{"formula": "CCl2F2", "sg": "No. 43", "xc": "r²SCAN+rVV10", "hole mass (along a) [m_e]": 5.0, "hole mass (along c) [m_e]": 20, "hole mass (along b) [m_e]": 36}
{"formula": "Sr3Ca2Ag4", "sg": "C2/m", "xc": "r2SCAN", "interband ε2 (0.5 eV)": 75, "interband ε2 (0.75 eV)": 41, "interband ε2 (1 eV)": 28, "interband ε2 (1.25 eV)": 17, "interband ε2 (1.5 eV)": 13, "interband ε2 (2 eV)": 7.1}